First-principles data

| Formula | Case | Theory | Remark | Calculated mean energy of the Sb s level in the gap (above the valence band edge) [eV] | Calculated bottom of the Sb s level in the gap (above the valence band edge) [eV] | Calculated top of the Sb s level in the gap (above the valence band edge) [eV] | Filling of the Sb s level in the gap [%] | Share on Sb of the Sb s level in the gap [%] |
|---|---|---|---|---|---|---|---|---|
| InGaZnO4 (R3m) with Sb on 11.1% of the Ga sites (1.4×10²¹ cm⁻³) | crystal with Ga and Zn in separate layers, periodic array of neutral dopants, at the undoped r2SCAN lattice, site symmetry m, no spin-orbit coupling | TASK on r2SCAN geometries | not checked against measurements; another form is close in energy, and other methods may prefer it | 1.89 | 1.51 | 1.99 | 100 | 32 |